Simulation summary

BiS2Sc (P3m1, no. 156); r2SCAN+rVV10; layer step in vacuum level: 3.61 eV; layer thickness between outermost nuclei: 5.33 Å; layer strain when freed: 1.1 %; layer spacing in the crystal: 8.24 Å; shortest contact between layers: 3.46 Å
ZrOTe (P4/nmm), Cl on O's site, in the growth that favours it most; r2SCAN+rVV10 with HSE06 band edges (remark: further charges may be stable); formation energy with Fermi level at valence band top (charge +1): 1.85 eV; formation energy with Fermi level at valence band top (charge 0): 3.10 eV
α-PbO2-type zinc fluoride, (011) facet, outermost layer F, subsurface Zn; DFT (r2SCAN); tensile surface stress averaged over directions: 0.5 N/m
rankinite (tricalcium disilicate), neutral calcium monovacancy (VCa), Wyckoff position 4e at (0.29, 0.56, 0.01), Ca-rich limit; DFT (r2SCAN); defect formation energy: 10.35 eV
Y3Ga5O12 (Ia-3d), N on O's site, in the growth that favours it most; r2SCAN with HSE06 band edges (remark: further charges may be stable); formation energy with Fermi level at valence band top (charge +3): -1.81 eV; formation energy with Fermi level at valence band top (charge +2): -0.72 eV; formation energy with Fermi level at valence band top (charge +1): 0.99 eV; formation energy with Fermi level at valence band top (charge 0): 2.69 eV; formation energy with Fermi level at valence band top (charge -1): 5.24 eV
bixbyite indium oxide, oxygen–gallium defect pair (O_{i}–Ga_{In}); hybrid DFT (HSE06); net spin moment (charge +2): 0 μB; net spin moment (charge +1): 1 μB; net spin moment (charge 0): 0 μB
BaCoN3 (C2/m, no. 12), (001) facet, outermost layer N, subsurface N and Ba, from the bulk band edges; DFT (r2SCAN); ionization potential: 4.28 eV
Br8CaSn3 (R-3m, no. 166); hybrid DFT (HSE06); calculated layer band gap: 3.24 eV
In2NSr4 (I41/amd, no. 141), neutral indium monovacancy (VIn), In-rich conditions; DFT (r2SCAN); unrelaxed formation energy: 2.15 eV
CaO7Si2Zr (C2, no. 5), Ca/Zr site exchange, charge: 0; DFT (r2SCAN); energy to exchange two nearby atoms: 1.73 eV
Mg2SSe2Zn (Cmc21, no. 36), selenium monovacancy (VSe); DD-RSH-CAM; transition level above valence band (+2/0): 2.61 eV; transition level below conduction band (+2/0): 1.78 eV; transition level above valence band (0/-1): 4.14 eV; transition level below conduction band (0/-1): 0.26 eV
magnesium indium sulfide (MgIn2S4) (Fd-3m, no. 227), hydrogen interstitial defect (H_{i}), at the chemical potential limit most favorable to the defect; r2SCAN with HSE06 band edges; formation energy with Fermi level at valence band top (charge +1): -0.29 eV; formation energy with Fermi level at valence band top (charge -1): 4.24 eV
Ba4C4F2MgN8 (P21/c, no. 14), (010) facet, outermost layer half a layer of N, subsurface 2 Ba; DFT (r2SCAN); outer atoms move out from slab middle (N): -0.43 Å
La3NbO7 (C2221, no. 20), (001) facet, outermost layer O, subsurface O and LaNb, from the bulk band edges; DFT (r2SCAN); electron affinity: 2.47 eV
AlK2LiP2 (Ibam, no. 72), thulium substitutional on lithium (TmLi), at the chemical potential limit most favorable to the defect; r2SCAN with HSE06 band edges; formation energy with Fermi level in mid gap: 1.67 eV
chalcopyrite As2BeSn, beryllium-on-tin antisite defect (BeSn), at the chemical potential limit most favorable to the defect; r2SCAN with HSE06 band edges (remark: further charges may be stable); formation energy with Fermi level at valence band top (charge 0): 1.51 eV; formation energy with Fermi level at valence band top (charge -1): 1.54 eV; formation energy with Fermi level at valence band top (charge -2): 1.66 eV
diamond-cubic Ge (Fd-3m), As on Ge's site next to C on Ge's site; hybrid DFT (HSE06); net spin moment (charge +1): 0 μB; net spin moment (charge 0): 1 μB; net spin moment (charge -1): 0 μB
hafnium oxide (HfO2) (P21/c, no. 14), nickel diffusing interstitially, monoclinic, q=+2; DFT (r2SCAN) (remark: At the highest saddle the closed shell isn't the lowest electronic state; If the spin changes on the way, to 2 unpaired electrons, the barrier in r2SCAN could be as low as 3.27 eV; If the spin changes on the way, to 2 unpaired electrons, the barrier in HSE06 could be as low as 3.10 eV); migration barrier (within the (1 0 0) plane): 3.84 eV; upper bound on the migration barrier (in all three dimensions): 4.18 eV
Mg2P2Zn (P3m1, no. 156), aluminum substitutional on magnesium (AlMg), Wyckoff site 1a, (x, y, z) = (0, 0, 0), atomic chemical potentials minimizing the defect formation energy; r2SCAN with HSE06 band edges; formation energy with Fermi level in mid gap: 0.17 eV
DyInMg (P-62m, no. 189), (10-10) facet, outermost layer Mg, subsurface In; DFT (r2SCAN); work function: 3.95 eV
CaCeGeO5 (C2/c, no. 15); DFT (r2SCAN); energy of formation: -2.88 eV per atom
Mg5SSe4 (Immm, no. 71), (001) facet, outermost layer half a layer of MgSe, subsurface MgSe, from the bulk band edges; DFT (r2SCAN); ionization potential: 5.37 eV
bavsiite (BaO7Si2V), (103) facet, outermost layer O, subsurface O, O and BaSiO; r2SCAN+U; surface energy: 0.68 J/m²
α″-Fe8N, (101) facet, outermost layer N, subsurface 3 Fe; DFT (r2SCAN); work function: 5.40 eV